r²SCAN+rVV10 gives Ge2Bi2S5 (space group P-3m1) (P-3m1 order with 14% unlike pairs) an electronic density of states near the Fermi level (within about 0.4 eV) of 0.176 states/eV per atom and a relative energy taking the P-3m1 atomic ordering with 29% unlike-species pairs as zero of 31.27 meV atom⁻¹.
DFT-PBEsol gives orthorhombic TiMoRuIr5 (space group Pmm2) an electronic density of states near the Fermi level (within about 0.2 eV) of 0.545 states/eV per atom.